Calculated properties

PBE0-D3(BJ) on r²SCAN+rVV10 geometries predicts that the reaction Si-O + H2 → Si-H + H-O of one molecule with one Si-O bond in a-Al₂SiO₅ (single typical site: bond length 1.61 Å, Si under attack with 4 O neighbors, departing O with 2 Si neighbors and a bond angle of 144°) (remark: a learned potential made the glass) has a calculated gamma-point energy gap of the simulation cell before exposure to the molecule of 6.62 eV, a calculated supercell band gap at Γ with the unreacted molecule nearby of 6.67 eV, a calculated zone-center band gap of the transition-state supercell of 6.59 eV and a calculated HOMO–LUMO gap of the product cell at Γ of 6.64 eV. PBEsol on HSE06 geometries gives phosphorus substituting for silicon neighboring a carbon-on-silicon antisite in 4H-SiC (4H polytype, charge 0, spin 1/2, on the quasi-cubic site of Si and the quasi-cubic site of Si, about C1 symmetry, nucleus: P with 4 C at 1.71 to 1.84 Å, part of the defect, 3.53 Å from the atom with the most spin) (remark: this charge is never the stable one) a N↑ − N↓ in the atom's Voronoi cell of 0.006 electrons. PBEsol on r²SCAN geometries predicts that Zn_i in a-SiOCN:H (11% H) (EF halfway between the valence and conduction band edges) (remark: not checked against measurements; the glass is a bond-switching model; no lower charge was tried) has an energetically favored charge state of 0.00 e. HSE06 on r²SCAN geometries gives an O atom (bonded to 2 In and 1 Ga at 1.92 to 2.15 Å) in amorphous oxide of In and Ga in the atomic ratio 2:1 (defect-free, melt-quenched sample 5) (remark: such values missed their lab check; a learned potential made the glass) a C_Q (e²qQ/h) of ¹⁷O of 4.17 MHz. r²SCAN ΔSCF on r²SCAN+rVV10 geometries predicts that an N atom (in C12H31MoN4, which has no bond to the surface; bonded to H, 2 C and Mo) of reacted Mo(NtBu)2(NMe2)2 (turned into C12H31MoN4 (with H from the slab, with no bond to the surface)) on H_fcc/Ru(0001) at θ_H = 1 (at a coverage of 0.63/nm²) (remark: not checked against measurements; other products may be lower; a charge-transfer final state, so the main line may lie higher) has a core-level N 1s binding-energy shift (relative to N bonded to 2 C and Mo in gaseous Mo(NtBu)2(NMe2)2, after adding the adsorbate-free surface's work function) of 2.69 eV and a final-state (screening) part of the N 1s shift (relative to N bonded to 2 C and Mo in gaseous Mo(NtBu)2(NMe2)2, after adding the adsorbate-free surface's work function) of -1.14 eV. DFT-PBEsol predicts that cubic (zinc blende) AlN with 12.5 cation% substitutional Ca and compensating N vacancies (4.17% of N sites) (unstressed, disorder represented by a single Al₄₂Ca₆N₄₆ quasirandom cell) (remark: not checked against measurements) has a ΔE vs. wurtzite (B4) of 104.3 meV per formula unit. hybrid DFT (HSE06) gives substitutional sulfur neighboring substitutional nitrogen in diamond cubic Si (overall spin moment 0 μB when the defect charge is +1, 1 μB when it is 0) (remark: depends on the cell's size; such values missed their lab check) an emission bandwidth at 0 K for hole capture by a center of charge 0 of 0.06 eV. hybrid DFT (HSE06) gives Y_Hf near the a-HfO₂/a-InGaZn₄O₇ interface (0.7 Å inside a-HfO₂ from interface #1, 5 oxygen neighbours, Fermi level at the amorphous InGaZn₄O₇ VBM, relative to bulk hcp Y and hcp Hf) (remark: one site in one model; a hybrid's energy for a metal is a doubtful reference; not checked against measurements) a formation energy for a defect charge of +1 of 0.28 eV, a formation energy for a defect charge of 0 of 2.00 eV and a formation energy for a defect charge of -1 of 3.59 eV. r²SCAN on r²SCAN+rVV10 geometries predicts that lanthanum replacing hafnium paired with a vacancy of oxygen at the 180-degree domain wall on (110) in polar orthorhombic (Pca21) Hf₀.₅Zr₀.₅O₂ (tetragonal pattern inverted, polar layers in registry, alternating cation planes along c, charge state +1, defect components at fractional (0, 0, 0) and (0.25, -0.25, -0.25) of the non-polar parent, O site with 3-fold coordination, 74 Å² of wall area per defect, wall motion with oxygen crossing the cation plane) (remark: not checked against measurements; the defect changes its form as the wall passes; a layer can be half reversed, so the wall's places are only nominal; the wall slides freely from some places; depends on the cell's width; uncorrected for its images' field, which can attract the wall) has a ΔE_barrier for the DW to pass the defect, overall, easier direction of 1.014 eV and a maximum cumulative energy rise as the domain wall passes the defect, harder direction of 1.463 eV. B3LYP-D4/C-PCM gives the first transition state in the aqueous cleavage of the Si-C bond of Si(OH)3-CF3 (a cluster model of a low-k film, as made or after a plasma) by HF (3 further explicit waters, etchant at 1 mol/L, associative path; at this point: Si-F forms and 2 H transfers) a Si–C(leaving group) distance of 1.937 Å, an unsigned wavenumber of the imaginary mode of 169 cm-1, a Si···F distance for the bond being formed of 2.383 Å and a ∠(incoming group···central atom–leaving group) of 179 deg. RPBE//rev-vdW-DF2 predicts that the reaction SiCl3OC(CH3)(CHC(CH3)(O))* → SiCl2OC(CH3)(CHC(CH3)(O))* + Cl* on Sc/Si-terminated ScSi(010) (axes c < a < b) (remark: not checked against measurements; a lower, chelated state may have been missed) has a ΔrE for separately adsorbed species of -2.28 eV. RPBE ΔSCF on r²SCAN+rVV10 geometries predicts that a C atom (bonded to O and 2 C, and to 2 Ta of the surface) of intact adsorbed acetylacetone (enol) on pristine Ta(110) (at a coverage of 0.81/nm²) (remark: not checked against measurements) has a core-level C 1s binding-energy shift (relative to C bonded to O and 2 C in gaseous Hacac, 1.25, 1.43 and 1.50 Å from its heavy neighbours, after adding the adsorbate-free surface's work function) of -2.20 eV. DFT (r2SCAN) gives an O atom (bonded to 2 Ga and 2 Zn at 1.83 to 2.22 Å) in amorphous Ga-Zn oxide (Ga:Zn = 5:1) (defect-free, quenched sample 3) (remark: such values missed their lab check; a learned potential made the glass; the sign means little, as η is near 1) a C_Q (e²qQ/h) of ¹⁷O of -3.32 MHz and an asymmetry parameter of the nuclear quadrupole interaction of 0.99. RPBE predicts that diffusion of the pair of substitutional Si and a vacancy on Ta sites along the (10-12) twin boundary in WC-type TaN (remark: not checked against measurements; not relaxed in its magnetic state) has a lowest activation energy for migration along the boundary minus that in the bulk of -0.13 eV and a migration barrier in the easiest direction minus the bulk's, plus the segregation energy of -1.43 eV. HSE06-D3(BJ)//r²SCAN+rVV10 with a ωB97M-V cluster correction gives the reaction SiH3Cl(g) → SiH3* + Cl* (dissociative adsorption; SiH3 goes to the Ge atom and Cl to the Sn atom) at the two atoms of one dimer (bare Ge and bare Sn) on 2×1-reconstructed Ge(001), otherwise H-terminated (2.56 nm² surface cell) (remark: not checked against measurements) a binding energy before reaction (negative if bound) of -0.64 eV and an E_rxn (product vs. separated reactants) of -1.56 eV. r²SCAN+rVV10 with PBEsol's Born charges and ε∞ predicts that a perovskite cell of 8 CaTiO₃ units with 1 of its calcium atoms replaced by zinc (σ = 0, Pm, pseudocubic a ≤ b ≤ c, monodomain, 0 K, clamped (fixed-strain) response) (remark: this method missed its lab check; the perovskite cell's tilts and polarity may come from its cation order; the cell is polar, so this may be a frozen ferroelectric's response; r2SCAN+rVV10 overestimates undoped CaTiO3's permittivity) has a mean static relative permittivity of 85.9, a zero-frequency relative permittivity along a of 115, a static dielectric constant along b of 104 and a c-axis static dielectric constant of 38.8. DD-r²SCAN gives beryllium substituting for aluminum in α-Al₂O₃ (R3̄c) (overall spin moment 2 μB when the defect charge is +1, 1 μB when it is 0) (remark: such values missed their lab check) a vertical emission energy for radiative electron capture at charge state +1 of 6.64 eV, a Franck-Condon photoionization energy for electron release from charge 0 of 9.77 eV, a vertical transition energy for radiative hole capture, initial charge state 0 of 0.38 eV and a vertical photoionization energy for hole emission from charge state +1 of 3.51 eV. optB86b-vdW on r²SCAN geometries gives Ir solute in cubic NiSi₂ (Fm3̄m) (chemical potentials bounded by the elemental phases or spontaneous vacancy formation, competing compounds not considered) (remark: not checked against measurements) a Q_int (equilibrium, Ni-rich, from the most stable site) of 4.32 eV and a Q_int (equilibrium, Si-rich, from the most stable site) of 4.87 eV. RPBE//r²SCAN+rVV10 gives the reaction O-H* + O-Ni(acac)* → (O)2Ni* + Hacac (later ligand exchange; following O-H* + Ni(acac)2 → O-Ni(acac)* + Hacac; the grafted Ni is bonded to one O, one OH and one Si of the surface) on a-SiO₂ with 4.1 OH/nm² (1.45 nm² surface cell) (remark: not checked against measurements; a structure isn't fully relaxed; one patch of a glass that a learned potential made) an energy of reaction to the separated products, best of the sites examined of 1.62 eV. rev-vdW-DF2 predicts that the reaction Ni(EtCp)* → Ni* + (EtCp)* on Al-terminated NiAl(100) (remark: this method puts whole depositions too far uphill) has a ΔrE for separately adsorbed species of -0.03 eV. HSE06 on r²SCAN geometries gives a Zn atom (neighbours O at 1.93, 1.99, 2.03 and 2.05 Å; nearest metal Zn at 2.79 Å; 2.67 Å from the defect) at an O vacancy holding one H (charge 0; as H on metal; the missing O was bonded to 1 Ga and 2 Zn; nearest metals Zn at 1.8 Å, Zn at 2.1 Å, Zn at 2.7 Å, Ga at 2.7 Å and Zn at 2.8 Å) in amorphous oxide of Ga and Zn in the atomic ratio 1:5 (remark: a learned potential made the glass; this form is never the stable one in HSE06) a Ns↑ − Ns↓ in the atom's PAW sphere of 0.003 electrons, a p-electron spin moment of the atom within its PAW sphere of 0.002 electrons and a nd↑ − nd↓ in the atom's PAW sphere of 0.002 electrons. DFT-PBEsol gives N at a vacancy of Ni near Ni on Al's site in trigonal Al₃Ni₂ (P3̄m1) (one Al(2d) atom replaced) (remark: not checked against measurements) a formation energy relative to that of interstitial N next to a vacancy of Al, vacancy on the 2d Al site of -0.70 eV. optB88-vdW//rev-vdW-DF2 gives HCO adsorbed on Ir(111) precovered with 1.9 hfac per nm² (1.61 nm² cell, hfac: hexafluoroacetylacetonate) (remark: the same calculation in rev-vdW-DF2 missed its lab check on clean surfaces; the clean surface's cell may differ in width) a ΔE_ads relative to the clean surface (positive = weaker adsorption) of 0.04 eV. hybrid DFT (HSE06) predicts that an interfacial N dangling bond backed by three Ga, with H added, in Al₂SiO₅/GaN(0001) (1.2 Å deep in GaN, interface 2, N-face (0001̄) GaN/Al₂SiO₅) (remark: one site in one model; a metastable level; a lower structure may be missing; involves a charge at which the stack's own anions bond to each other; the carrier is trapped on other atoms nearby; this method missed its lab check) has an ε(+2/+1) − E_VBM, GaN of 0.18 eV. DFT-PBEsol predicts that interfacial In at coincident Cu(111)/w-AlN(0001) (Al-terminated) (solute coverage 1 atom per 0.72 nm², 13:9 coincidence cell, 13.9° rotation, AlN strained -2.2% and -2.2%) (remark: the same calculation in r2SCAN missed its lab check; an idealized interface, with no sites tried inside the AlN; the conductor would break within itself first) has an effect of solute on work of separation, per solute atom, Rice-Wang (positive = cohesion-enhancing, negative = embrittling), Cu-side fracture surface carrying the solute of -1.02 eV. DFT-PBEsol predicts that diffusion of the pair of substitutional S and a vacancy on Si sites along the Σ11 (113)[1-10] symmetric tilt grain boundary in fluorite CoSi2 (remark: not checked against measurements; a lower path may exist) has a migration energy barrier in the [11̄0] direction of 1.76 eV, a migration energy barrier in the [332̄] direction of 2.45 eV, a lowest activation energy for migration along the boundary minus that in the bulk of -0.11 eV and a migration barrier in the easiest direction minus the bulk's, plus the segregation energy of -1.73 eV. harmonic transition-state theory on r²SCAN+rVV10//rev-vdW-DF2 gives Ta(CH₃)₃Cl₂* dissociation into Ta(CH₃)₃Cl* and Cl* on Si-terminated TaSi₂(101̄2) with 17.7 preadsorbed Ta atoms per nm² (surface cell area 1.53 nm²) (remark: the same calculation in rev-vdW-DF2 missed its lab check on clean surfaces' barriers; the surface itself rearranges; it may split as it lands; the layer has a lower arrangement that the search missed; the barrier may be far too high, as the path may not begin at the reactant's lowest pose; may be too fast, as any rise to the separated fragments isn't counted) a log10(kf/s⁻¹) at 200 °C of 9.9, a log10(kf/s⁻¹) at 300 °C of 10.4 and a log10(kf/s⁻¹) at 400 °C of 10.7. CCSD(T)//ωB97X-D3(BJ) gives the dissociative attachment BCl₂(CH3COCHCOCH3) + e⁻ → BCl₂ + CH3COCHCOCH3⁻ in the gas phase (acac: acetylacetonato) (remark: not checked against measurements) a thermochemical reaction threshold ΔE(0 K) of 2.99 eV. PBE0-D3(BJ)//ωB97X-D3(BJ) gives the reactant complex of the gas-phase abstraction Ir(EtCp)(CO)2 + H → Ir(cyclo[C(CH2CH2)CHCHCHCH])(CO)2 + H2 (doublet) (remark: not checked against measurements) an enthalpy relative to the separated reactants at 298 K of -107.4 kJ/mol. LAK on r²SCAN geometries gives an In atom (bonded to 6 O; 3.08 Å from the defect) at an O vacancy holding two H (charge 0; as two H on metals; the missing O was bonded to 4 In; nearest metals In at 2.0 Å, In at 2.2 Å, In at 2.3 Å, In at 2.4 Å and In at 3.3 Å) in amorphous In₂O₃ (remark: such values missed their lab check, which had only other elements; a learned potential made the glass) a nuclear quadrupole interaction constant C_Q(¹¹⁵In) of -122 MHz. r²SCAN+rVV10 predicts that layered hexagonal (held flat) AlN with Mg on 25% of the cation sites and Zr on 25% of the cation sites, with the dopants confined to every second basal plane (stress-free, Al24Mg12Zr12N48 cell) has a N effective coordination number of 4.5 and a d_mean(N), bond length of 2.052 Å. LAK on r²SCAN geometries predicts that InAlP2 (P-4m2) with Si on 12.5% of the Al sites (1.4×10²¹ cm⁻³) (ordered alloy, periodic array of neutral dopants, at the undoped r2SCAN lattice, no spin-orbit coupling) (remark: not checked against measurements) has a penetration of the Fermi level into the rigid conduction band of the undoped host filled with as many electrons of 0.358 eV and a rigid-band density of states at the Fermi level of the undoped host at the same electron concentration of 7.4e+21 per eV per cm³.